r²SCAN gives a neutral Ga self-interstitial in GaBaNaF6 (space group P312) (relative to the pure elements, supercell of 27 atoms) a defect formation energy of 2.5 eV.
r²SCAN predicts that Pb substituting for Si in LaV2Si2C (space group P4/mmm) (1 in 8) has a lattice constant a of 4.099 Å, a lattice constant c of 5.685 Å, a mean distance from the doped site to its 5 nearest neighbours of 2.722 Å and a change in volume per atom of 3.043 %.
PET-OMAD-S (machine-learned potential) predicts that Mo2W2Ta (space group R-3m) has a volume of 16 Å³/atom.
HISS gives the (100) face of Ga3ZnHf3 (space group C2/m) (film 9.5 angstroms in thickness) a density of states within about 0.2 eV of the Fermi level of 0.429 states/eV per atom.
SevenNet-l3i5 (machine-learned potential) gives a neutral O interstitial in silver trifluoride (space group Im-3) (F-rich environment, 32 atoms per supercell) (remark: doubtful) a defect formation energy of 1.4 eV.
HSE06 predicts that a Sb dopant on a S site (next to 3 Mo) in MoWSTe3 (space group P3m1) (1 in every 6 substituted) has a calculated widest gap near the Fermi level of 0.201 eV and a calculated gap between filled and empty levels of 0.000 eV.
r²SCAN predicts that Sn2Si4C3Ge3 (space group P1) has a lattice constant a of 3.542 Å, a lattice constant b of 5.993 Å and a lattice constant c of 9.737 Å.
PBEsol predicts that a neutral missing P atom in a sheet of germanium phosphide (P-rich environment, 48 atoms per supercell) (remark: doubtful: a missing or small moment may come from starting with too little spin, or none) has a defect formation energy of 2.0 eV.